First-principles data

Si(110) with a monolayer of H (one on each outermost Si atom), etch step (*Si)Si(OH)3 + H2O(g) → *SiH + Si(OH)4(g) (H2O breaking the last Si-Si back bond; once the site has reacted with 2 H2O), 1.25 nm² surface cell | HSE06-D3(BJ)//r2SCAN+rVV10 with a CCSD(T) cluster correction (remark: not checked against measurements; may include the relief of strain in an etched pit) | net energy change from isolated reactants to isolated products -2.45 eV | energy change on forming the adsorbed products from the separated reactants -2.86 eV | E_des of the gaseous product 0.40 eV
monoclinic HfO2 (P21/c), vacancy of O next to interstitial H, on the O site with 3 Hf neighbours at a mean 2.08 Å, net spin 1 μB at charge +2 and 0 μB at charge +1, in a metastable form at charge +2 | HISS (remark: one charge is never the lowest (negative U); the pair isn't bound at some charges; the carrier changes its orbital on the way; the host also self-traps holes; such barriers missed their lab check, and real ones can be far lower) | classical hole trapping barrier from configuration-coordinate potential energy curves, defect charge +1 before capture 0.12 eV | Marcus barrier for hole capture in charge state +1 0.09 eV
Ga dangling bond back-bonded to three As atoms near the Al2O3/In0.5Ga0.5As(110) interface, 1.2 Å into the In0.5Ga0.5As from interface 1, the upper (110) face of In0.5Ga0.5As against Al2O3, total charge 0, reaction: Ga-H + H2O → Ga-OH + H2 | RPBE (remark: one path at one site in one model; the products have a lower arrangement; not checked against measurements) | E_final − [E(isolated neutral passivated site) + E(H2O, gas)] 0.18 eV
pristine Mo(110) after an uptake of 7.2 N atoms nm⁻², recoil ejection of MoN from the surface, whole MoN group kicked away from the surface along its normal, ligands shared with neighbours included, 10 Mo-Mo, 1 Mo-N and 2 N-Mo surface bonds, Mo 1.01 Å below the topmost atom, 0.84 nm² slab cell at 0 K, single trajectory, 16.71 eV recoil, fragment = kicked atoms and clinging ligands, less whatever has broken away | r2SCAN molecular dynamics | highest inward force on the departing fragment 5.97 eV/Å | upward displacement of the departing fragment at the peak retarding force 0.69 Å